DFT results

- atomic H adsorbed on Al-terminated γ-TiAl(110) precovered with 4.4 N(CH3)2 per nm², 1.37 nm² cell: rev-vdW-DF2 shortest bond from adsorbate H to surface Ti 1.89 Å, shortest bond from adsorbate H to surface Al 2.00 Å